At the HSE06 hybrid DFT level, Sn₅CuNi₄Ti₄Sc (R3m) shows a volume of 17.5 Å³/atom.

According to r2SCAN meta-GGA, Fe₂Mn₂PS₃ (Amm2) has a volume of 16.0 Å³/atom.

At the r2SCAN meta-GGA level, Ti₆CN₅ (C2/m) shows a volume of 9.6 Å³/atom.

According to r²SCAN+U, Ta₃HfCu₃O₁₁ (Cc) has a volume of 11.9 Å³/atom.